| formula | space group | case | functional | result | lab value |
|---|---|---|---|---|---|
| WPd2 | I4/mmm | Mo substituting for W, 11.1% Mo | r2SCAN | lattice constant a 2.753 Å; lattice constant c 11.95 Å; mean distance from the doped site to its 12 nearest neighbours 2.749 Å; change in volume per atom -0.151 % | - |
| TiTaGe | I4/mmm | - | r2SCAN | lattice constant a 3.793 Å; lattice constant c 14.20 Å | - |
| WMoSn | I4/mmm | Mn incorporated on the Mo sublattice, 1 out of 10 | r2SCAN | lattice constant a 3.183 Å; lattice constant c 21.93 Å; mean distance from the doped site to its 13 nearest neighbours 2.889 Å; change in volume per atom -1.018 % | - |
| paramontroseite vanadium dioxide | - | Na incorporated on the vanadium sublattice, 1 out of 8 | PBEsol | lattice constant a 9.494 Å; lattice constant b 2.915 Å; lattice constant c 4.879 Å; mean distance from the doped site to its 6 nearest neighbours 2.271 Å; change in volume per atom 7.654 % | - |
| gray arsenic | - | Pb at a substitutional site, 6.25% Pb-doped, under +2.4% (0001) epitaxial strain | rev-vdW-DF2 | lattice constant a 3.907 Å; lattice constant c 10.60 Å; mean distance from the doped site to its 3 nearest neighbours 2.811 Å; change in volume per atom 4.346 % | - |
| Ta2WVS8 | P3m1 | - | rVV10 | lattice constant a 3.293 Å; lattice constant c 24.59 Å | - |
| NiAs-type CoS | P63/mmc | - | r2SCAN | lattice constant a 3.299 Å; lattice constant c 5.231 Å; density 6.131 g/cm³; mean distance to the nearest neighbour 2.310 Å; shortest distance between two atoms 2.310 Å | a = 3.37, c = 5.18 Å (NiAs type, composition may deviate from nominal), density = 5.95 g/cm³ |
| NaBi2 | Fd-3m | - | r2SCAN | lattice constant a 9.376 Å | - |
| Ag7Cu2 | P-3m1 | - | r2SCAN | lattice constant a 2.862 Å; lattice constant c 20.42 Å; density 10.12 g/cm³; mean distance to the nearest neighbour 2.737 Å; shortest distance between two atoms 2.471 Å | - |
| D019 TiCo3 | - | - | PBEsol | lattice constant a 5.044 Å; lattice constant c 4.079 Å; density 8.303 g/cm³; mean distance to the nearest neighbour 2.470 Å; shortest distance between two atoms 2.452 Å | - |
| cubic zirconium vanadate | Pa-3 | Ga incorporated on the Zr sublattice, 1 out of 4 | r2SCAN | lattice constant a 8.814 Å; mean distance from the doped site to its 6 nearest neighbours 1.946 Å; change in volume per atom -3.307 % | - |
| Na5MoNO4 | Cmcm | - | r2SCAN | lattice constant a 9.765 Å; lattice constant b 5.772 Å; lattice constant c 10.65 Å | - |
| HfAu4Zn3 | Cmmm | - | r2SCAN | lattice constant a 6.766 Å; lattice constant b 13.44 Å; lattice constant c 2.911 Å; density 14.58 g/cm³; mean distance to the nearest neighbour 2.760 Å; mean distance from Hf to its 12 nearest neighbours 2.960 Å | - |
| ZrMnPt2 | I4/mmm | - | r2SCAN | lattice constant a 4.110 Å; lattice constant c 7.795 Å | - |
| RbGeF2Cl | P21/m | - | r2SCAN | lattice constant a 5.562 Å; lattice constant b 6.137 Å; lattice constant c 7.355 Å | - |
| CaHf2Ni9 | R-3m | - | r2SCAN | lattice constant a 4.851 Å; lattice constant c 23.41 Å | - |